Rb3LiU2Te6 (C2/m) by r2SCAN+rVV10 => Fermi-level DOS including spin-orbit effects 0.40 per eV per atom
intermetallic Mg$_{5}$Ir$_{2}$ (No. 194) by DFT (r2SCAN) => Fermi-level DOS including spin-orbit effects 0.36 per eV per atom, E$_{coh}$ (SOC) 3.38 eV atom⁻¹
PuHI (No. 129) by r2SCAN+rVV10 => Fermi-level DOS including spin-orbit effects 0.88 per eV per atom
Hf6FeSn2 (P-62m) by DFT (r2SCAN) => Fermi-level DOS including spin-orbit effects 0.76 per eV per atom